bond cleavage in HCOOH* to yield COOH* and H* on Rh(211) with an acetylacetonate adlayer of 1.7 ligands nm⁻², 1.78 nm² cell, acac: acetylacetonate by rev-vdW-DF2 (remark: this method missed its lab check on clean surfaces' barriers; no saddle, as the path falls straight to the products) -> proposed-path barrier height above the adsorbed initial state 0.18 eV, energy of the highest point on the proposed reaction path with respect to the isolated adsorbed products 1.12 eV